Q: What does DFT (r2SCAN) give for RbClF (I4/mmm)?
A: The εs is 7.7.

Q: What does DFT (r2SCAN) give for SiO2 (C2)?
A: The εs is 3.3.
Experimentally, SiO2 (phase not stated) has a static permittivity of 3.9.

Q: What does DFT-PBEsol give for LiRbCsSb (P21/m) (remark: doubtful)?
A: The εs is 12.1.

Task: estimate the DFT-PBEsol result for KRbO (F-43m).
Answer: εs 9.5

Q: What does DFT-PBEsol give for ordered AlP0.6As0.4 (R3m)?
A: The εs is 10.9.

Task: estimate the r2SCAN+D3(BJ) result for In2SiGeS6 (Cm).
Answer: εs 12.1

Q: What does DFT (r2SCAN) give for GaAl4P2As3 (I-4m2) (+1.5% uniaxial strain along [110], other dimensions held)?
A: The εs is 10.5.

Q: What does DFT (r2SCAN) give for matlockite-type BaFCl (P4/nmm)?
A: The εs is 8.3.

Q: What does DFT-PBEsol give for Rb2CsAt3 (P-3m1) (-0.5% (0001) biaxial strain)?
A: The εs is 5.6.

Task: estimate the DFT (r2SCAN) result for Cs3RbS2 (P-4m2) (at 1.5 GPa).
Answer: εs 6.1

Q: What does DFT (r2SCAN) give for Li2HgBr4 (I-42m)?
A: The εs is 6.5.

Task: estimate the DFT-PBEsol result for HfBa6O8 (Fm-3m).
Answer: εs 26.5